Simulation summary

Task: estimate the r2SCAN result for the point defect Ge_i^{0} in antifluorite Mg2Ge [Fm-3m, No. 225] (24-atom cell, Mg-rich growth conditions) (remark: doubtful: it includes the strain energy of another functional's geometry).
Answer: ΔEf 3.28 eV

Q: What does PBE+D3(BJ) give for the point defect Ga_In^{0} in trigonal ordered In0.25Ga0.75Te0.5Se0.5 [P3m1, No. 156] (supercell size: 32 atoms, reference: pure elements)?
A: The ΔEf is -0.25 eV.

Q: What does r2SCAN give for a neutral N vacancy in gamma-Si3N4 [Fd-3m] (28-atom cell, Si-rich)?
A: The ΔEf is 3.64 eV.

Q: What does PBE give for the point defect Zr_Ti^{0} in tetragonal ordered Zr0.5Ti0.5O2 [I-4m2, No. 119] (in-plane strain: -1% biaxial, plane: (001), cell size: 30 atoms, μi = μi(pure element)) (remark: doubtful: it includes the strain energy of another functional's geometry)?
A: The ΔEf is -0.80 eV.

Task: estimate the PBEsol result for a neutral N interstitial in ZrNbN2 [P-6m2] (36-atom cell, from the pure elements).
Answer: ΔEf 3.35 eV

Q: What does SevenNet-l3i5+D3(BJ) (machine-learned potential) give for a neutral O vacancy (site 7 of 10) in Ta3NbO10 [Pm] (28-atom cell, from the pure elements)?
A: The ΔEf is 5.29 eV.

Q: What does PBEsol give for the point defect V_Ir^{0} in hexagonal RuIr [P-6m2, No. 187] (36-atom cell, Ir-rich growth conditions)?
A: The ΔEf is 2.40 eV.

Q: What does PBE give for the point defect V_Mg^{0} in hexagonal MgAl3B8 [P6/mmm, No. 191] (supercell size: 48 atoms, reference: pure elements) (remark: doubtful)?
A: The ΔEf is 1.30 eV.

Q: What does SevenNet-0 (machine-learned potential) give for a neutral Cu interstitial in GeBi2Te4 [R-3m] (28-atom cell, from the pure elements) (remark: doubtful: it includes the strain energy of another functional's geometry)?
A: The ΔEf is 0.36 eV.

Q: What does r2SCAN give for the point defect V_Te^{0} (next to 4 Bi, 1 In and 1 Sb) in a sheet of Bi2InSbTe6 (supercell size: 20 atoms, reference: pure elements) (remark: doubtful)?
A: The ΔEf is 1.80 eV.

Task: estimate the PBE result for a neutral O vacancy in Y2BiO2 [I4/mmm] (25-atom cell, from the pure elements).
Answer: ΔEf 6.04 eV

Task: estimate the r2SCAN+rVV10 result for a neutral Sn-on-S antisite (5-fold site) in PbSnS2 [Amm2] (24-atom cell, from the pure elements).
Answer: ΔEf 2.88 eV

Q: What does SevenNet-l3i5+D3(BJ) (machine-learned potential) give for a neutral F interstitial in AlGaB4N6 [Pm] (24-atom cell, from the pure elements)?
A: The ΔEf is 1.10 eV.

Q: What does PET-MAD-S 1.6 (machine-learned potential) give for a neutral Se vacancy in PbSnSSe [R3m] (28-atom cell, from the pure elements)?
A: The ΔEf is 2.09 eV.

Task: estimate the MACE-MPA-0 (machine-learned potential) result for the point defect Ga_Lu^{0} in L12 LuGa3 (32-atom cell, Lu-rich growth conditions).
Answer: ΔEf 3.36 eV

Q: What does PBE give for the point defect Li_Nb^{0} in spinel LiZnNbO4 (supercell size: 28 atoms, reference: pure elements) (remark: doubtful: it includes the strain energy of another functional's geometry)?
A: The ΔEf is 11.03 eV.

Q: What does PBEsol give for the point defect V_N^{0} (next to 3 Ga and 1 Si) in tetragonal ZnGa6SiN8 [P-42m, No. 111] (supercell size: 32 atoms, reference: pure elements)?
A: The ΔEf is 4.27 eV.

Q: What does LDA give for the point defect V_Zr^{0} in tetragonal ZrMo2 [I41/amd, No. 141] ((001) biaxial strain ε = -0.8%, 24-atom cell, Zr-rich limit) (remark: doubtful: it includes the strain energy of another functional's geometry)?
A: The ΔEf is 5.81 eV.

Q: What does PBE give for the point defect V_Si^{0} (site 3 of 5) in tetragonal ordered Ge0.1Si0.9 [I-4m2, No. 119] (50-atom cell, Ge-rich growth conditions) (remark: doubtful: it includes the strain energy of another functional's geometry)?
A: The ΔEf is 3.02 eV.

Q: What does PET-OMat-S (machine-learned potential) give for a neutral As-on-Al antisite (site 2 of 2) in GaAl3Sb2As2 [Amm2] (32-atom cell, from the pure elements)?
A: The ΔEf is 1.49 eV.

Task: estimate the PET-MAD-S 1.6 (machine-learned potential) result for the point defect V_Ge^{0} in tetragonal PbSiGe2 [P-4m2, No. 115] (supercell size: 32 atoms, reference: pure elements).
Answer: ΔEf 1.25 eV

Q: What does LDA give for the point defect V_N^{0} (site 2 of 2) in hexagonal BN [P-6m2, No. 187] (36-atom cell, N-rich growth conditions) (remark: doubtful: it includes the strain energy of another functional's geometry)?
A: The ΔEf is 8.72 eV.

Task: estimate the r2SCAN result for the point defect V_N^{0} (site 5 of 6) in trigonal YSc3Al2N6 [P3m1, No. 156] (supercell size: 48 atoms, reference: pure elements).
Answer: ΔEf 4.22 eV

Q: What does r2SCAN give for the point defect F_i^{0} in monoclinic ordered Ga0.4Al0.6As [Cm, No. 8] (supercell size: 30 atoms, reference: pure elements) (remark: doubtful)?
A: The ΔEf is -2.46 eV.